Fe9Co2Pt in P4/mmm | HSEsol | calculated electronic band gap 0.0 eV
Hg2Pb3S4Te in R3m, no. 160, at 2 gigapascals | PET-MAD-S 1.6 (machine-learned potential) | cell volume per atom 25 Å³/atom
C3Cl3N3 in C2/c, no. 15, at 8 gigapascals | rVV10 | electron effective mass m* 2.68 mₑ
AlTa4W5 in P4/mmm, no. 123, -1.2% equibiaxial strain in (100) | EAM (force field) | E_strain 4.702 meV atom⁻¹ | average in-plane stress (tensile positive) -3.740 GPa
SeO2 in P42/mbc, at 4.5 GPa | r2SCAN+D4 | onset of the high-absorption region (α ≥ 10/μm) 4.291 eV | reflectance at 589 nm 14.63 % | index of refraction at 589 nm 2.239 | imaginary part of the refractive index at 589 nm 0.000 | index of refraction at 193 nm 2.138 | imaginary part of the refractive index at 193 nm 1.399; vs observed: SeO2 (P42/mbc) at ambient pressure: refractive index 1.76 (at 589 nm)
FeSc6Se2 in P-62m, no. 189 | r²SCAN | cell volume per atom 20 Å³/atom
AlBGa3Sb5 in R3m, no. 160 | BEEF-vdW | near-Fermi-level density of states (DOS, window half-width ≈ 0.2 eV) 0.042 states/eV per atom
Pb4SSe2Te in R3m, no. 160 | PET-MAD-S 1.6 (machine-learned potential) (remark: without LO-TO splitting) | maximum zone-center phonon frequency (no LO-TO splitting) 204 1/cm